DFT results

amorphous Si3N4 with 4.3 NH2 and 4.3 NH per nm², reaction Ru(PhEt)(Et-chd) → Ru(PhEt)* + Et-chd (Ru(PhEt)(Et-chd) = (1-ethyl-1,4-cyclohexadiene)(ethylbenzene)ruthenium) at a full inhibitor layer of acetic acid (bound by AcOH + NH2* → C2H3O2* + NH3; 4.3 per nm²), 1.16 nm² cell, gas at 10 Pa
functional: transition-state theory on r²SCAN+rVV10
remark: not checked against measurements; a spectator ligand has slipped on or left its metal; crowded by its periodic images; from a constrained structure, not a true saddle; its edge-sharing tetrahedra may be unusually reactive; one patch of a glass that a learned potential made; the products lie above the transition state; the separated products may be too high; the slab has a lower form; with estimated vibrations
log10 of the net turnover frequency in s⁻¹ at 150 °C, neglecting competing reactions: -22.0
log10 of the net turnover frequency in s⁻¹ at 250 °C, neglecting competing reactions: -17.6
log10 of the net turnover frequency in s⁻¹ at 350 °C, neglecting competing reactions: -14.6

hydrolytic Si–N scission mediated by aqueous NH₃ in a Si(OH)₃-NHSiH₃ cluster representing silicon nitride, 3 additional explicit H₂O, etchant at 1 mol L⁻¹, associative reaction path
functional: ωB97M-V/SMD//B3LYP-D4
remark: this method missed its lab check; in ωB97M-V/SMD it lies below a neighboring minimum, so is no barrier from that side
Gibbs energy ΔG of transition state 2 (transfer of hydrogen) relative to the infinitely separated reactants at 25 °C: 52.5 kJ/mol
Gibbs free energy of the fourth transition state (Si-N bond cleavage) relative to the separated reactants at 25 °C: 30.4 kJ/mol

S in place of one Co atom 3.8 Å below the Si-terminated CoSi2(111) surface
functional: r²SCAN+rVV10 on rescaled rev-vdW-DF2 geometries
remark: the same calculation in rev-vdW-DF2 missed its lab check on pure metals; the thin clean slab is slightly more stable with its upper planes slid
formation energy of substitutional S from gaseous H₂S, yielding H₂ gas and ferromagnetic bulk Co: 1.88 eV

the aqueous cleavage of the Si-H bond of SiH(SiH3)2-H (a cluster model of silicon) by HF with acetic acid, 3 further explicit waters, etchant at 1 mol/L, its parts already together, associative path
functional: ωB97M-V/SMD//B3LYP-D4
remark: this method missed its lab check
electronic energy of the reactant complex relative to the isolated reactants: -21.6 kJ/mol
electronic energy of the first saddle point (Si–F bond making with 3 H transfers) relative to the separated-reactant asymptote: 28.6 kJ/mol
ΔE_elec of the intermediate (adduct) vs. separated reactants: 24.1 kJ/mol
electronic energy of the second transition state relative to the separated reactants (Si-H breaks and 2 H transfers): 36.2 kJ/mol
product complex (PC) electronic energy relative to infinitely separated reactants: -67.8 kJ/mol